First-principles data

* Pd2Cu2Sn in I4mm: PBEsol mean density of states in a window of roughly ±0.2 eV centred on EF 0.386 states/eV per atom, second-order elastic constant C11 143.6 GPa, second-order elastic constant C12 156.8 GPa, second-order elastic constant C13 134.7 GPa, second-order elastic constant C33 204.0 GPa, second-order elastic constant C44 54.17 GPa
* HgHfCl6 in R-3, no. 148, +4.5% uniaxial deformation along [0001]: r2SCAN wavenumber of the lowest-lying optical phonon at the Brillouin zone centre (negative if imaginary) 44.49 cm-1, one-third of the trace of the high-frequency dielectric tensor 4.083, n_avg (long-wavelength limit, mean over directions) 2.021, signed birefringence (nε − nω) 0.086
* Hg2SnSiAs4 in I-4, no. 82, ε_biax = +1% in the (001) plane: r2SCAN mean atomic volume 26.5 Å³ per atom
* Cs2HfBr2I4 in C2/m, no. 12: HSE06 mass density 4.584 g cm⁻³, ⟨dNN⟩ 3.000 Å, lattice constant a 14.19 Å, length of lattice vector b 8.382 Å, c 8.452 Å, lattice angle β of the conventional cell 126.8 degrees
* BaWSe4 in I41/amd, -1% biaxial strain in the (001) plane: AM05 computed smallest valence-to-conduction band gap at the same k-point 1.013 eV
* BaSrC2O6 in Pm, no. 6: r2SCAN mean atomic volume 14.5 Å³ per atom
* Ca2Al2In in Immm: r2SCAN+SOC mean density of states in a window of roughly ±0.2 eV centred on EF 0.558 states/eV per atom
* Y2AlSi2 in Immm, no. 71, under biaxial strain of +1% in the (001) plane, other dimensions fixed: HSE06 wavenumber of the lowest-lying optical phonon at the Brillouin zone centre (negative if imaginary) 135.9 cm-1
* MgNb2Rh3 in P4/mmm: HSE06 wavenumber of the lowest-lying optical phonon at the Brillouin zone centre (negative if imaginary) 84.39 cm-1
* Pd3MgCu2 in P-3m1, no. 164: WC formation enthalpy -0.19 eV/atom
* Ti4PtPd in P4/mmm: r2SCAN mean density of states in a window of roughly ±0.2 eV centred on EF 0.553 states/eV per atom
* Ag2CdGeTe3Se in Cm, no. 8: PBEsol formation enthalpy -0.14 eV/atom
* PbCdSn2Se4 in P2/m, no. 10, ε_biax = +1.6% in the (001) plane: BEEF-vdW mean atomic volume 28.7 Å³ per atom
* Nb6RuAu in Pm-3, no. 200: HSE03 B0 217 GPa
* Ga2Sc2AlN5 in R3m: optB86b-vdW computed smallest valence-to-conduction band gap at the same k-point 1.377 eV
* HfWS2Te2 in P3m1, no. 156: r2SCAN+rVV10 (remark: without LO-TO splitting) highest phonon wavenumber at q = 0 (without LO–TO splitting) 367 cm-1
* VFe3 in Pm-3m, no. 221: SCAN (remark: doubtful) net spin moment 1.19 μ_B/atom
* GaAsO4 in Cmmm, no. 65: PBEsol electron effective mass 0.21 m0
* LaAlSi in I4_1md, no. 109: PET-OMAD-S (machine-learned potential) mean atomic volume 22.3 Å³ per atom
* La4NiGa3 in Pmm2, no. 25: PET-OMat-S (machine-learned potential) mean atomic volume 26.6 Å³ per atom
* CoNiVSi3 in I2_12_12_1, no. 24: r2SCAN+rVV10 (remark: doubtful: the gap is so narrow that the bands may be inverted) directionally averaged hole effective mass (harmonic mean) 0.413 m0
* TaNbTi in Imma, no. 74: HSE06 computed energy band gap 0.00 eV
* Hg4SiGe3Te4 in P3m1, -1.5% biaxial strain in the (0001) plane: v2-sregTM mean density of states in a window of roughly ±0.4 eV centred on EF 0.226 states/eV per atom
* Cu2In2TeS3 in C2, no. 5: PET-OMAD-S (machine-learned potential) mean atomic volume 22.7 Å³ per atom